We ran r²SCAN on Al₂Pd₃NiZr₂ (space group P3m1) and found that its absorptive part ε_2 of the interband dielectric function averaged from 800 to 2500 nm is 22.

We ran r²SCAN on Ba2Al7Si (space group P-4m2) and found that its absorptive part ε_2 of the interband dielectric function averaged from 800 to 2500 nm is 26.

When Mo2Pd3Pt2 (space group C2/m) is calculated with r²SCAN, the absorptive part ε_2 of the interband dielectric function averaged from 800 to 2500 nm is 73.

We ran r²SCAN on AgPd₉Y₂ (space group P4/mmm) and found that its absorptive part ε_2 of the interband dielectric function averaged from 800 to 2500 nm is 27.

When Zn₃Au₄ (space group R3̄) is calculated with r²SCAN, the absorptive part ε_2 of the interband dielectric function averaged from 800 to 2500 nm is 28.

When In₄Ni₂LaCa (space group Amm2) is calculated with r²SCAN, the absorptive part ε_2 of the interband dielectric function averaged from 800 to 2500 nm is 33.

When AuLa₂Ge₃ (space group C2/m) is calculated with r²SCAN, the absorptive part ε_2 of the interband dielectric function averaged from 800 to 2500 nm is 22.

When Sc3CuGa5 (space group P-62m) is calculated with r²SCAN, the absorptive part ε_2 of the interband dielectric function averaged from 800 to 2500 nm is 30.

We ran r²SCAN on ZnAg₃ (space group I4/mmm) and found that its absorptive part ε_2 of the interband dielectric function averaged from 800 to 2500 nm is 7.5.

We ran r²SCAN on Ga₃AuLa₃Ge₂ (space group P6̄2m) and found that its absorptive part ε_2 of the interband dielectric function averaged from 800 to 2500 nm is 36.

We ran r²SCAN on GaHfRu₂ (space group P4/mmm) and found that its absorptive part ε_2 of the interband dielectric function averaged from 800 to 2500 nm is 14.

We ran r²SCAN on Al₂Rh₂NiMnTi₂ (space group P4̄m2) and found that its absorptive part ε_2 of the interband dielectric function averaged from 800 to 2500 nm is 24.

When Ti₄SiP (space group P4/mcc) is calculated with r²SCAN, the absorptive part ε_2 of the interband dielectric function averaged from 800 to 2500 nm is 36.

When Sc₆P₂S (space group P2₁/c) is calculated with r²SCAN, the absorptive part ε_2 of the interband dielectric function averaged from 800 to 2500 nm is 23.

We ran r²SCAN on Au₂Pd₅Mg₂ (space group C2/m) and found that its absorptive part ε_2 of the interband dielectric function averaged from 800 to 2500 nm is 40.

We ran r²SCAN on ordered Mo₂In₀.₅Ga₀.₅C (space group P6̄m2) and found that its absorptive part ε_2 of the interband dielectric function averaged from 800 to 2500 nm is 34.

When Sc₄C₂SbTe (space group P6̄m2) is calculated with r²SCAN, the absorptive part ε_2 of the interband dielectric function averaged from 800 to 2500 nm is 24.

When Sn₃GaPt₂Ba₂ (space group Cm) is calculated with r²SCAN, the absorptive part ε_2 of the interband dielectric function averaged from 800 to 2500 nm is 25.

When Y3CBi (space group Cmmm) is calculated with r²SCAN, the absorptive part ε_2 of the interband dielectric function averaged from 800 to 2500 nm is 17.

We ran r²SCAN on Ti2NbRu3 (space group P4/mmm) and found that its absorptive part ε_2 of the interband dielectric function averaged from 800 to 2500 nm is 39.

When Ti2NiN (space group Cmcm) is calculated with r²SCAN, the absorptive part ε_2 of the interband dielectric function averaged from 800 to 2500 nm is 34.

When Ga₃Pd₁₂Sb (space group P4/mmm) is calculated with r²SCAN, the absorptive part ε_2 of the interband dielectric function averaged from 800 to 2500 nm is 38.

When Ag₈Cr (space group I4/mmm) is calculated with r²SCAN, the absorptive part ε_2 of the interband dielectric function averaged from 800 to 2500 nm is 45.

When Ru₂Ta (space group Pnma) is calculated with r²SCAN, the absorptive part ε_2 of the interband dielectric function averaged from 800 to 2500 nm is 46.